Calculated properties

| Crystal | Space group | System | Functional | Heat of formation [eV/atom] |
|---|---|---|---|---|
| BaSc2F8 | C2/m | - | r²SCAN | -4.25 |
| Cs2Li2TiO4 | P-1 | - | r²SCAN | -2.43 |
| In2AsP | P-4m2 | - | HSE06 | -0.34 |
| Rb2TaNiSe4 | C2/c | - | r²SCAN+rVV10 | -1.07 |
| CdZnTe2 | I-42d | - | r²SCAN+rVV10 | -0.52 |
| GdBiSe3 | R3m | - | r²SCAN+rVV10 | -1.25 |
| MgNb8Mo7O32 | Cm | - | r²SCAN+U | -2.63 |
| Ce6YO12 | R-3 | - | r²SCAN | -3.76 |
| Ra4Co3O10 | P21/c | - | r²SCAN | -2.02 |
| Y10OsAl3 | P63/mmc | - | r²SCAN | -0.29 |
| MgTiN2 | Cm | - | r²SCAN | -1.56 |
| ZrFe2Si2 | I4/mmm | - | r²SCAN | -0.56 |
| Hf4C2O | C2/m | - | r²SCAN | -1.41 |
| Zn2InSbO6 | R3 | - | HSE06 | -1.52 |
| SrLaTa2O3N3 | P1 | - | r²SCAN | -2.42 |
| LiCa2Cu2 | Cmmm | - | PBEsol | -0.06 |
| Hf23VN12 | Pmm2 | without spin polarization | r²SCAN | -1.32 |
| MgGa2Se4 | R-3m | - | rev-vdW-DF2 | -0.77 |
| Li5Fe3Ti2O10 | P-1 | - | r²SCAN+U | -2.37 |
| Sc6NiTe2 | P-62m | - | r²SCAN | -0.74 |
| GdPt3 | Pm-3m | - | r²SCAN | -1.00 |
| CuNi2O4 | I41/amd | - | r²SCAN | -1.01 |
| Zr6Pd7Al16 | Fm-3m | - | r²SCAN | -0.80 |
| BiAsTeSe2 | R3m | - | HSE06+D3 | -0.23 |